{"compound": "Mn2Ni12AlCd", "space_group": "I4/mmm", "method": "PBEsol", "magnetic moment per atom [μB/atom]": 0.64}
{"compound": "Y3Au5", "space_group": "P-62m, no. 189", "system": "(10-10)-oriented surface, thickness t = 18.9 Å", "method": "r2SCAN", "electronic DOS in a window of about ±0.2 eV centered on the Fermi energy [states/eV per atom]": 0.658}